First-principles data

reaction Co(acac)2(g) + 2 SiHCl3(g) + 3 H2(g) → CoSi2(s) + 2 CH3CCC(CH3)O(g) + 6 HCl(g) + 2 H2O(g), acac: acetylacetonate
functional: RPBE//rev-vdW-DF2
remark: this method missed its lab check, putting depositions too far uphill
reaction energy (electronic): 5.74 eV
thermodynamic driving force as ΔG of reaction at 200 °C, each gas at 1 bar: 2.26 eV
thermodynamic driving force as ΔG of reaction at 300 °C, each gas at 1 bar: 1.54 eV
thermodynamic driving force as ΔG of reaction at 400 °C, each gas at 1 bar: 0.83 eV

amorphous HfO$_{2}$ with a surface OH density of 6.7 nm⁻², reaction O-AlMeCl* + H2O → O-AlCl(OH)* + CH4 (co-reactant's ligand exchange; following O-H* + AlMe2Cl → O-AlMeCl* + CH4; the grafted Al is bonded to one O and one OH of the surface), 1.19 nm² cell
functional: r2SCAN+rVV10
remark: one patch of a glass that a learned potential made
length of the new aluminum–oxygen bond in the reaction product: 1.78 angstrom

Pca2_1 ZrO$_{2}$ (011) slab in vacuum (8 cation layers), polar axis c, at -1.5% biaxial strain, with 1 × (OH⁻ added on the positive face and H⁺ added on the negative face) per 37 Å² cell
functional: HSE06 on r2SCAN+rVV10 geometries
remark: not checked against measurements; the bare film is only metastable
total-energy change per pair of compensating surface charges, relative to the bare film, with H$_{2}$O consumed (negative if favored): -3.169 eV

Ti interstitial in a-Ga$_{2}$O$_{3}$, charge +4, mean over cells
functional: PBEsol on r2SCAN geometries
remark: not checked against measurements; a learned potential made the glass; a lower path may be missing
activation barrier for moving 10 Å from the ground-state site: 4.72 eV

gas-phase abstraction Ru(acac)2(CO)2 + OH → Ru(CH3C(O)CHC(CH2)O)(acac)(CO)2 + H2O, acac: acetylacetonate
functional: ωB97M-V//ωB97X-D3(BJ)
Eckart tunneling correction factor for the highest transition state at 100 °C: 1
Eckart tunneling correction factor for the highest transition state at 200 °C: 1
Eckart tunneling correction factor for the highest transition state at 300 °C: 1
Eckart tunneling correction factor for the highest transition state at 400 °C: 1

rutile SnO$_{2}$, cobalt substitutional on tin (Co$_{\mathrm{Sn}}$), charge +1, spin 1, about C2v symmetry, nucleus: Co with 6 O at 1.81 to 1.99 Å, part of the defect and with the most spin
functional: PBEsol on HSE06 geometries
remark: transition-metal guests' couplings missed their lab check; the ground state is unsure; another electronic state than HSE06's; not a gapped ground state in this method; the orbital term is left out, and may be large
isotropic HFC a$_{iso}$ for cobalt-59: -84.9 MHz
⁵⁹Co dipolar hyperfine term A$_{dip}$ (A$_{∥}$ = A$_{iso}$ + 2A_dip): -40.2 MHz

monoclinic HfO2(010) between Pt(111) electrodes, Hf atom (bonded to 4 O at 1.97 to 2.08 Å, 1 Pt at 2.67 Å and 1 N at 2.74 Å; bonded to the added N; 2.5 Å into the monoclinic HfO2(010) from the electrode's outer plane) at interstitial N (1.2 Å outside the electrode's outer plane) in a stack
functional: PBEsol ΔSCF on r2SCAN geometries
remark: atoms' shifts narrowly missed their lab check; one small model of the interface; the frozen core made Hf's shifts 21% too large in test molecules
XPS binding-energy shift of Hf 4f from the same atom's defect-free value: 0.27 eV
initial-state contribution to the Hf 4f core-level shift relative to the same atom without the defect: 0.25 eV
Hf 4f ΔBE, final-state part (with defect minus without, same atom): 0.02 eV

otherwise clean Ge(001)-(2×1) surface, reaction NH2* → NH* + H* (decomposition of an adsorbed fragment; the group's H moves to a surface Ge atom that is two bonds from its site, and its N atom bonds to a surface Ge atom that is bonded to its site) at neighbouring atoms of two dimers in one row (Ge-NH2 and Ge-H), 2.56 nm² cell
functional: transition-state theory on RPBE//r2SCAN+rVV10
remark: r2SCAN+rVV10 missed its lab check on barriers; a spin crossing wasn't calculated; a state with two lone dangling bonds may have a lower, spin-polarized form; may be too high, as neighbouring dimers tilt alike at a saddle
lg(k/s⁻¹) at 300 °C: -4.6
lg(k/s⁻¹) at 400 °C: -2.1
lg(k/s⁻¹) at 500 °C: -0.2

adsorbate-free Pd(111) surface, ordered monolayer of the carboxylic acid C7H6O2 (R-COOH → RCOO* + ½ H2, R = phenyl), 4.36 molecules per nm², 2 per cell
functional: rev-vdW-DF2
remark: r2SCAN+rVV10's magnetism here may be an artefact
mean number of adsorbate–substrate bonds: 2 per molecule
average length of the bonds between the molecule's oxygen and surface palladium: 2.10 angstrom

gas-phase reaction WO(OH)Cl3 + H2O → WO(OH)2Cl2 + HCl
functional: transition-state theory with Eckart tunneling on PBE0-D3(BJ)//ωB97X-D3(BJ)
remark: the same calculation in ωB97M-V missed its lab check on rates
log₁₀ of the rate coefficient in cm³ molecule⁻¹ s⁻¹ at 100 °C in the high-pressure limit: -14.0
log₁₀ of the rate coefficient in cm³ molecule⁻¹ s⁻¹ at 200 °C in the high-pressure limit: -14.0
log₁₀ of the rate coefficient in cm³ molecule⁻¹ s⁻¹ at 300 °C in the high-pressure limit: -13.9
log₁₀ of the rate coefficient in cm³ molecule⁻¹ s⁻¹ at 400 °C in the high-pressure limit: -13.9

bare rhodium (111) substrate, band of the rock of CH3 bonded to N (the highest in wavenumber of 3 such; one mode per cell) at the reacting site after the step SiMe3(NMe2) → SiMe3* + NMe2*, 1.0 nm² cell
functional: rev-vdW-DF2
remark: not checked against measurements; the product may have lower forms
surface-normal component of the infrared intensity per cell: 0.3 km/mol

4H-SiC, interstitial chromium atom (Cr$_{\mathrm{i}}$), 4H polytype, charge +1, 1 unpaired electron, no free-carrier scattering, averaged over directions
functional: HSE06 (partly with r2SCAN force constants) + T-matrix and Boltzmann transport
remark: the same calculation in r2SCAN missed its lab check on dopants that give free carriers; the defect's scattering is probably a little low; leaves out scattering by the defect's spin or reorientation
κ$_{L}$ at room temperature with 1 × 10¹⁷ defects/cm³: 471 W m⁻¹ K⁻¹
κ$_{L}$ at room temperature with 1 × 10¹⁸ defects/cm³: 464 W m⁻¹ K⁻¹
lattice heat conductivity for 1 × 10¹⁹ defects per cubic centimeter at room temperature: 412 W m⁻¹ K⁻¹
κ$_{latt}$(300 K) at a defect concentration of 1×10²⁰ cm⁻³: 242 W m⁻¹ K⁻¹
lattice thermal conductivity κ$_{L}$ (300 K, 1e21 defects/cm³): 94.8 W m⁻¹ K⁻¹

wurtzite AlN, magnesium–scandium complex (Mg$_{\mathrm{Al}}$–Sc$_{\mathrm{Al}}$), charge 0, spin 1/2, about Cs symmetry, nucleus: N with 3 Al at 1.90 to 1.91 Å and 1 Mg at 2.21 Å, with the most spin
functional: PBEsol on HSE06 geometries
¹⁴N isotropic hyperfine coupling constant: 8.81 MHz
nitrogen-14 anisotropic hyperfine parameter (A∥ − a)/2: 19.0 MHz
¹⁴N quadrupole coupling constant e²qQ/h: 2.91 MHz
site spin magnetisation (Voronoi-cell integration): 0.404 electrons

BN (P6$_{3}$mc, hexagonal), wurtzite structure, in tension along [0001], other stresses relaxed
functional: DFT (PBEsol)
remark: the same calculation in r2SCAN missed its lab check
theoretical tensile strength, taken at the first true-stress peak: 60.5 GPa

a Si dangling bond (backed by two Si and one O) near the interface of Hf0.5Zr0.5O2/SiO2 on Si(001), 0.5 Å into the Si from interface 4, the lower (001) face of Si against SiO2, total charge 0, reaction: Si• + H2 → Si-H + H
functional: r2SCAN+rVV10
remark: one path at one site in one model; the same calculation in HSE06 missed its lab check
reaction energy for infinitely separated reactants and products: 0.99 eV

the aqueous reaction HOCl + SiH(OH)(SiH3)2 → HCl + Si(OH)2(SiH3)2, undissociated molecules at 1 mol/L in pure water, no explicit solvent
functional: PBE0-D3(BJ)/SMD//B3LYP-D4
remark: checked against only a few measurements
G(products) − G(reactants) at 25 °C: -339.5 kJ mol⁻¹